First-principles data

HSE06 gives Ga replacing Al near the interface between an Al2O3 overlayer and cation-terminated In0.5Ga0.5As(001) (2.0 Å into the amorphous Al2O3 from interface 2, the lower cation-terminated (001) face of In0.5Ga0.5As against Al2O3, at a site bonded to 4 O) (remark: one site in one model) a net spin moment (charge state 0) of 0.00 μB, a length of the Ga atom's shortest bond, to O (charge state 0) of 1.776 Å and an intrinsic atomic orbital (IAO) charge of the Ga atom (charge state 0) of 1.14 e.